Calculated properties

Crystal  Space group  measured  Functional  Formation energy per atom [eV atom⁻¹]
Mg₃Cd(O₂)F₆  R-3  -  r²SCAN+rVV10  -3.0
Pb₂SeF₂  I4/mmm  -  r²SCAN+rVV10  -1.8
alpha-SnO  -  formation enthalpy = -1.48 eV/atom (single crystal, 298 K)  DFT (r2SCAN)  -1.4
GdMgZn₂N₁₆H₃₂Cl₈  P2/m  -  r²SCAN+rVV10  -0.5
CuAlTeS  Cc  -  hybrid DFT (HSE06)  -0.7
Cu₂GaAlO₄  Pc  -  hybrid DFT (HSE06)  -1.7
Mg₅N₂Te₂  Pbam  -  r²SCAN+rVV10  -0.9
Sc6GeS3  P21/m  -  r²SCAN+rVV10  -1.5